DFT results

WC run on Mg4La2PtPd [Amm2], (010) surface, 10.7 Å film finished: mean density of states in a window of roughly ±0.2 eV centred on EF = 0.750 states/eV per atom
MS0 run on BaMgGaSn2 [I-4m2], (100) surface, 7.0 Å film finished: mean density of states in a window of roughly ±0.2 eV centred on EF = 0.450 states/eV per atom
v2-sregTM run on In3Ga2Te5 [I4/mmm] finished: mean density of states in a window of roughly ±0.2 eV centred on EF = 0.429 states/eV per atom
HISS run on (11-20) Sc3HfPd4 surface [R-3m], film thickness 11.6 Å finished: mean density of states in a window of roughly ±0.2 eV centred on EF = 0.477 states/eV per atom
LDA run on Y2Pd2Au [P4/mbm] (remark: doubtful) finished: mean density of states in a window of roughly ±0.2 eV centred on EF = 0.549 states/eV per atom
HSE06 run on (100) SrCuIn3 surface [I4mm], film thickness 9.0 Å (remark: doubtful) finished: mean density of states in a window of roughly ±0.2 eV centred on EF = 0.401 states/eV per atom
optB88-vdW run on Sr2NiH5 [I4mm], (100) surface, 5.2 Å film finished: mean density of states in a window of roughly ±0.2 eV centred on EF = 0.311 states/eV per atom
r2SCAN run on (100) Ir3Zn surface [Imm2], film thickness 5.4 Å finished: mean density of states in a window of roughly ±0.2 eV centred on EF = 1.045 states/eV per atom
r2SCAN run on Ag5Sn [Cmmm] finished: mean density of states in a window of roughly ±0.2 eV centred on EF = 0.281 states/eV per atom
r2SCAN run on (010) V5Ni surface [Cmmm], film thickness 18.1 Å finished: mean density of states in a window of roughly ±0.2 eV centred on EF = 1.278 states/eV per atom
PBEsol run on (010) Mg2ZrIr3 surface [Cmmm], film thickness 6.7 Å (remark: doubtful) finished: mean density of states in a window of roughly ±0.2 eV centred on EF = 0.745 states/eV per atom
HSE06 run on (10-10) Sc3RuRh2Ga3 surface [P-62m], film thickness 12.6 Å finished: mean density of states in a window of roughly ±0.2 eV centred on EF = 0.425 states/eV per atom